Simulation summary

[GGA-PBEsol] Pd2NiAu (P4/mmm), Hg substituting for Au, 1 in 8 (remark: doubtful: the average over energy may be far from the value at the Fermi level itself, and can even change the other way): spin polarization ratio near the Fermi energy = -49.07 %
[GGA-PBEsol] CePtSi (I41md), As substituting for Si, 25% As: spin polarization ratio near the Fermi energy = 15.52 %, total spin moment m_s of the cell = 0.745 Bohr magnetons, highest spin magnetic moment among all atomic sites = 0.238 Bohr magnetons
[r²SCAN] CrIr3 (Pm-3m, #221), (111)-oriented surface, 6.5 Å film (remark: doubtful): spin polarization ratio near the Fermi energy = 22.01 %
[GGA-PBEsol] ErCo2Si2 (I4/mmm, #139): spin polarization ratio near the Fermi energy = -61.89 %, highest spin magnetic moment among all atomic sites = 2.604 Bohr magnetons
[HISS] RhCo, (110) thin film, about 9 Å thick ({100} on the underlying cubic axes), with Ni for the outermost Co: spin polarization ratio near the Fermi energy = -50.45 %, highest spin magnetic moment among all atomic sites = 2.241 Bohr magnetons
[HISS] EuCuGa3 (I4mm, #107), (100)-oriented surface, 6.3 Å film (remark: not the ground state): spin polarization ratio near the Fermi energy = -7.69 %, highest spin magnetic moment among all atomic sites = 6.998 Bohr magnetons
[r²SCAN] CrAl12, (001) thin film, about 8 Å thick, with Ga for the outermost Al: spin polarization ratio near the Fermi energy = 8.77 %
[HISS] Mn4FePtNi4, (110) film, about 9 Å thick (on the ordered crystal's own axes), with Pd for the outermost Mn (remark: doubtful): spin polarization ratio near the Fermi energy = 23.93 %
[HSE] NbCo2Te3 (P21/m), sheet, 1 layer (remark: doubtful: differences from other cells or methods may come from unequal k-meshes, smearings or other settings): spin polarization ratio near the Fermi energy = 12.05 %
[GGA-PBEsol] NaCrF6 (Fm-3m): spin polarization ratio near the Fermi energy = 99.52 %, highest spin magnetic moment among all atomic sites = 0.868 Bohr magnetons
[GGA-PBEsol] L12 PtNi3 (Pm-3m) (remark: doubtful: the average over energy may be far from the value at the Fermi level itself, and can even change the other way): spin polarization ratio near the Fermi energy = -50.38 %
[r²SCAN] ZrIrCoZn (F-43m, #216), Mn dopant on an Ir site (Mn_{Ir}), 1 in 8: spin polarization ratio near the Fermi energy = -11.11 %, highest spin magnetic moment among all atomic sites = 3.520 Bohr magnetons
[r²SCAN+rVV10] gamma-TiAl (P4/mmm), Fe substituting for Al, 25% Fe: spin polarization ratio near the Fermi energy = 16.85 %, total spin moment m_s of the cell = 1.232 Bohr magnetons, highest spin magnetic moment among all atomic sites = 2.543 Bohr magnetons
[GGA-PBEsol] AmSb (R-3m, No. 166), Zr-for-Am substitution, 1/14 substitution: spin polarization ratio near the Fermi energy = 7.70 %, total spin moment m_s of the cell = 6.561 Bohr magnetons, highest spin magnetic moment among all atomic sites = 6.212 Bohr magnetons
[r²SCAN] Cd4FeOSe4 (I-4, #82), (100)-oriented surface, 9.1 Å film: spin polarization ratio near the Fermi energy = -98.11 %, highest spin magnetic moment among all atomic sites = 3.393 Bohr magnetons
[r²SCAN] Ba2CuAuO4 (P4/mmm, #123): spin polarization ratio near the Fermi energy = -33.83 %, highest spin magnetic moment among all atomic sites = 0.175 Bohr magnetons